DFT results

[r2SCAN+rVV10] a free-standing (11-20) film of 10 cation layers cut from wurtzite (P63mc) AlN, with 1 NH3 taken up on each face per 27 Å² cell (remark: not checked against measurements): average bond length of 3-fold coordinated surface N = 1.81 Å, average Bader charge on surface N atoms bonded to 3 cations = -2.32 e, mean surface M–(μ_3-NH) distance = 1.88 Å, Bader group charge averaged over surface NH species with 3-fold cation coordination = -1.65 e, ⟨dM–NH₂⟩ for 1-coordinate surface NH₂ = 1.83 Å, average Bader charge of surface NH₂ bonded to 1 cation = -0.79 e